Calculated properties

Si, substitutional As dopant adjacent to a Cl interstitial (As$_{Si}$–Cl$_{i}$), spin-polarized, total moment 1 μB at charge state +1 and 0 μB at charge state 0, not the lowest-energy structure but a metastable one at charge state 0 | HISS (remark: one charge is never the lowest (negative U)) | mass-weighted displacement ΔQ between charge states +1 and 0: 7.04 amu^½ Å | largest atomic displacement between the +1 and 0 charge states: 1.01 Å